DFT results

r2SCAN gives Mg3Mo2Al18 (space group Fd-3m, no. 227) a mean linear thermal expansion (100 K) of 6.5 ppm/K, a mean linear thermal expansion (200 K) of 11.2 ppm/K, a mean linear thermal expansion (300 K) of 12.6 ppm/K, a mean linear thermal expansion (400 K) of 13.3 ppm/K, a mean linear thermal expansion (500 K) of 13.6 ppm/K and a mean linear thermal expansion (700 K) of 13.8 ppm/K. r2SCAN gives Ta3AlC2 (space group P6_3/mmc, no. 194) a mean linear thermal expansion (1000 K) of 7.1 ppm/K and a mean linear thermal expansion (1300 K) of 7.2 ppm/K. r²SCAN+U predicts that Ba4Mn3O10 (space group Cmce) has a mean linear thermal expansion (100 K) of 6.7 ppm/K, a mean linear thermal expansion (200 K) of 9.8 ppm/K, a mean linear thermal expansion (300 K) of 11.3 ppm/K, a mean linear thermal expansion (400 K) of 12.0 ppm/K, a mean linear thermal expansion (500 K) of 12.4 ppm/K and a mean linear thermal expansion (700 K) of 12.7 ppm/K. r2SCAN gives half-Heusler MgCuBi a mean linear thermal expansion (100 K) of 12.9 ppm/K, a mean linear thermal expansion (200 K) of 16.7 ppm/K, a mean linear thermal expansion (300 K) of 17.6 ppm/K, a mean linear thermal expansion (400 K) of 18.0 ppm/K, a mean linear thermal expansion (500 K) of 18.2 ppm/K and a mean linear thermal expansion (700 K) of 18.4 ppm/K. r2SCAN gives rock-salt titanium(III) nitride (space group Fm-3m, no. 225) a mean linear thermal expansion (1000 K) of 9.3 ppm/K and a mean linear thermal expansion (1300 K) of 9.5 ppm/K. r2SCAN gives orthorhombic ruthenium diboride a mean linear thermal expansion (1000 K) of 7.3 ppm/K and a mean linear thermal expansion (1300 K) of 7.5 ppm/K. r2SCAN predicts that LaY3O6 (space group Ia-3, no. 206) has a mean linear thermal expansion (1000 K) of 8.1 ppm/K and a mean linear thermal expansion (1300 K) of 8.2 ppm/K. r2SCAN gives SrAg2Si2 (space group I4/mmm, no. 139) a mean linear thermal expansion (100 K) of 12.2 ppm/K, a mean linear thermal expansion (200 K) of 15.9 ppm/K, a mean linear thermal expansion (300 K) of 16.9 ppm/K, a mean linear thermal expansion (400 K) of 17.3 ppm/K, a mean linear thermal expansion (500 K) of 17.6 ppm/K and a mean linear thermal expansion (700 K) of 17.8 ppm/K.